Calculated properties

hydroxylated monoclinic HfO2(-111) surface (2.3 terminal OH/nm², 2.3 bridging OH/nm²), Cl atom (bonded to W, and to Hf of the surface; one of 3 alike) of intact adsorbed WCl6, areal coverage of 0.76 per square nanometer
functional: r²SCAN ΔSCF on r²SCAN+rVV10 geometries
remark: not checked against measurements; at best metastable, as a reacted form is lower; a bond of the surface opens
Cl 2p3/2 binding energy minus that of Cl bonded to W in gaseous WCl6: -1.77 eV
initial-state component of the Cl 2p3/2 binding energy shift with respect to Cl bound to W in gaseous WCl6: -0.76 eV
final-state term of ΔBE(Cl 2p3/2) vs. gas-phase WCl6 (reference Cl bonded to W): -1.01 eV